Task: estimate the r2SCAN+rVV10 result for a shorted metal-ferroelectric-metal structure of Pca2_1 Hf<sub>0.5</sub>Zr<sub>0.5</sub>O<sub>2</sub>(001) with O-terminated IrO<sub>2</sub>(100) as top and bottom electrodes (10 cation planes thick, ordered alloy, rutile IrO2 strained to fit the film, abrupt single-domain model, polarization counted from cubic fluorite, at the interface that the polarization points toward) (remark: not checked against measurements; the film became distorted at an interface; the film reconstructed here).
Answer: interplanar distance from the film's interfacial cation layer to the nearest electrode plane 1.53 Å, interface-plane rumpling on the electrode side 0.51 Å, Bader charge summed over the near half of the electrode, per interface area -2.22 e/nm², mean O Bader charge (outermost O sites of the film) -1.14 e and maximum height of the film's O atoms above its outermost cation plane 1.24 Å

Task: estimate the r2SCAN+rVV10 result for a shorted FeCAP made of (111)-oriented Pca21 ZrO<sub>2</sub> and Ru(0001) electrodes (10 cation planes thick, hcp Ru strained to fit the film, abrupt single-domain model, polarization counted from cubic fluorite, at the interface that the polarization points away from) (remark: not checked against measurements).
Answer: interplanar distance from the film's interfacial cation layer to the nearest electrode plane 2.89 Å, interface-plane rumpling on the electrode side 0.15 Å, Bader charge summed over the near half of the electrode, per interface area 1.35 e/nm², mean O Bader charge (outermost O sites of the film) -1.25 e and maximum height of the film's O atoms above its outermost cation plane 0.98 Å

Q: What does r2SCAN+rVV10 give for a shorted capacitor of polar (Pca21) Hf0.5Zr0.5O2 (001) between N-ended TiN(111) electrodes (10 cation planes thick, ordered alloy, rock-salt TiN strained to fit the film, abrupt single-domain model, polarization counted from cubic fluorite, at the interface that the polarization points away from) (remark: not checked against measurements; an electrode reconstructed)?
A: The interplanar distance from the film's interfacial cation layer to the nearest electrode plane is 3.65 Å, the interface-plane rumpling on the electrode side is 0.26 Å, the Bader charge summed over the near half of the electrode, per interface area is 2.60 e/nm², the mean O Bader charge (outermost O sites of the film) is -1.28 e and the maximum height of the film's O atoms above its outermost cation plane is 1.36 Å.

Task: estimate the r2SCAN+rVV10 result for a short-circuited RuO<sub>2</sub>(100)/ZrO<sub>2</sub>(001)/RuO<sub>2</sub>(100) capacitor with O-terminated electrodes and monoclinic P21/c ZrO<sub>2</sub> (8 cation planes thick, clamped to the polar phase's lattice, twofold axis a along the polar phase's long axis, rutile RuO2 strained to fit the film, abrupt single-domain model, at the wider of its two interfaces) (remark: not checked against measurements; an electrode reconstructed; the film reconstructed here).
Answer: interplanar distance from the film's interfacial cation layer to the nearest electrode plane 1.82 Å, interface-plane rumpling on the electrode side 0.61 Å, Bader charge summed over the near half of the electrode, per interface area -1.29 e/nm², mean O Bader charge (outermost O sites of the film) -1.16 e and maximum height of the film's O atoms above its outermost cation plane 1.25 Å